Task: estimate the DFT-PBE result for LiAlW₂O₈ (lithium aluminum tungsten oxide) (No. 3) ((100) in-plane biaxial strain of -2.25%).
Answer: energy relative to the unstrained cell 10.11 meV/atom and mean in-plane stress, positive in tension -6.585 GPa

Q: What does PW91 give for LaYAl₂O₆ (lanthanum yttrium aluminum oxide) (No. 123) (+3% biaxial strain parallel to (001), zero out-of-plane strain)?
A: The energy relative to the unstrained cell is 24.79 meV/atom and the mean in-plane stress, positive in tension is 12.00 GPa.

Task: estimate the DFT-PBE result for Hf₂PdH₂ (hafnium palladium hydride) (No. 139) (+3% biaxial strain parallel to (001), zero out-of-plane strain) (remark: doubtful).
Answer: energy relative to the unstrained cell 19.55 meV/atom

Task: estimate the DFT-r2SCAN result for Al₃InN₄ (aluminum indium nitride) (No. 8) (uniaxial [010] strain of -0.75%).
Answer: energy relative to the unstrained cell 0.633 meV/atom and uniaxial stress, positive in tension -2.179 GPa